InGaZnO4 [P2/m, no. 10], zinc-on-gallium antisite defect, Ga and Zn ordered in rows, charge +1, spin 1, about Cs symmetry, nucleus: In with 6 O at 2.14 to 2.24 Å, 3.28 Å from the atom with the most spin, mean of 2 alike
functional: r2SCAN on HSE06 geometries
remark: a mean over unlike nuclei or directions; the isotropic part lacks core polarization
¹¹⁵In isotropic hyperfine constant: -43.9 MHz
anisotropic ¹¹⁵In hyperfine interaction constant b (A∥ = a + 2b): 0.30 MHz

gas-phase reaction PF3 + NH3 → PF2(NH2) + HF
functional: ωB97M-V//PBE0-D3(BJ)
remark: not checked against measurements; the barrier from the reactants' complex may be much higher
enthalpy of activation at 298 K (one step, relative to separated reactants): 109.4 kJ mol⁻¹
apparent Gibbs free energy barrier of the single step at 298 K and 1 bar, relative to infinitely separated reactants: 152 kJ mol⁻¹
apparent Gibbs free energy barrier of the single step at 500 K and 1 bar, relative to infinitely separated reactants: 182 kJ mol⁻¹
apparent Gibbs free energy barrier of the single step at 700 K and 1 bar, relative to infinitely separated reactants: 210 kJ mol⁻¹